Simulation summary

crystal & space group & method & remark & result \\
\hline
Co4 Mn1 & No. 87 & DFT-r2SCAN & - & volume scaling exponent of the magnetic moment 0.48; bulk modulus of elasticity 174 GPa \\
Pd21 Si6 Y2 & No. 225 & DFT-r2SCAN & - & Y-site Vzz 0.00 ×10²¹ V/m²; Si-site Vzz 1.96 ×10²¹ V/m²; ηQ(Si) 0.00 \\
In5 La4 Sr1 & No. 123 & DFT-r2SCAN & - & Drude plasma frequency 3.15 eV; rms Fermi velocity ⟨v_F²⟩^(1/2) 5.00 ×10⁵ m/s; product of resistivity and mean free path 29.6 ×10⁻¹⁶ Ω m²; minimum plasma energy ħω_p 2.58 eV; ħω_p (max) 3.40 eV; resistivity–mean free path product along the best axis 24.0 ×10⁻¹⁶ Ω m² \\
TiVC & I-42d & DFT-r2SCAN & - & product of resistivity and electron mean free path along the least favourable axis 23.3 ×10⁻¹⁶ Ω m² \\
ordered BeSn0.5Si0.5As2 & No. 82 & GW (G0W0@r2SCAN) & - & calculated energy gap 1.54 eV \\
In1 O10 U3 & No. 2 & r2SCAN+U & - & cell volume per atom 15.3 Å³/atom \\
Tl2S & R3 & r2SCAN+rVV10 & - & mean Bader atomic volume of thallium 29.6 Å³; mean Bader atomic volume of sulfur 27.3 Å³ \\
Mn2 Mo1 & No. 194 & DFT-r2SCAN & - & maximum spin moment within an atomic sphere 2.87 μB; relative energy of the lowest-lying non-altermagnetic spin structure (lowest altermagnet taken as zero) -188 meV per magnetic atom \\
Ti2Ga & P63/mmc & DFT-r2SCAN & metallic, and in good metals electrons carry most of the heat & ratio of bulk to shear moduli (K/G) 1.67; P-wave velocity VP 6.14 km/s; S-wave velocity VS 3.54 km/s; Debye sound velocity vD 3.93 km/s; Debye temperature 463 K; glass limit of κ_lat 1.2 W/(m K) \\
Li4 Pa1 Pu3 S8 & No. 166 & DFT-r2SCAN & - & calculated energy gap for the semiconducting spin direction 3.10 eV \\
NbNi9Cu2 & P4/mmm & DFT-r2SCAN & - & per-atom electron population of the occupied Nb(4d) states 4.4; DOS-weighted average of E − EF over occupied Nb 4d states -3.54 eV; per-atom electron population of the occupied Ni(3d) states 8.8; DOS-weighted average of E − EF over occupied Ni 3d states -2.05 eV; per-atom electron population of the occupied Cu(3d) states 9.7; DOS-weighted average of E − EF over occupied Cu 3d states -2.92 eV \\
CrNiRhPt & Pmmm & DFT-r2SCAN & - & site-projected magnetic moment of Cr 2.84 μB; site-projected magnetic moment of Ni -0.85 μB; site-projected magnetic moment of Rh -0.53 μB; site-projected magnetic moment of Pt -0.22 μB \\